transition-state theory on optB88-vdW//r2SCAN+rVV10 run on a-SiO2 slab with 4.1 surface OH per nm², (1,3-cyclohexadiene)(p-cymene)ruthenium adsorbed on a full inhibitor layer of (dimethylamino)trimethylsilane (bound by SiMe3(NMe2) + H* → SiC3H9* + C2H7N; 2.8 per nm²), 1.45 nm² cell, gas at 10 Pa (remark: not checked against measurements; one patch of a glass that a learned potential made; the slab has a lower form; with estimated vibrations) finished: log₁₀ of the equilibrium fractional surface coverage of the undissociated molecule at 250 °C, reactions excluded = -6.4